amorphous InGaZnO4 (cooled at 270 K/ps), O atom (bonded to 3 In and 1 Ga; 2.68 Å from the defect) at interstitial H (charge -1; as H on metal; nearest metals Ga at 1.6 Å, Ga at 2.3 Å, In at 2.5 Å, Ga at 3.0 Å and Ga at 3.2 Å) by LAK on r2SCAN geometries (remark: such values missed their lab check; a learned potential made the glass; usually not the lowest form at this charge) => quadrupole coupling C_Q of ¹⁷O -2.90 MHz